Q: What does vdW-DF give for monoclinic Sc3Ni4Zn2 (#12) (fixed Sc3Pd4Zn2 cell)?
A: The DOS near E_F (about ±0.2 eV) is 0.711 states/eV per atom.

Q: What does SCAN give for tetragonal RuIrNi3Al5 (#99) (+1% (001) biaxial strain)?
A: The DOS near E_F (about ±0.2 eV) is 0.394 states/eV per atom.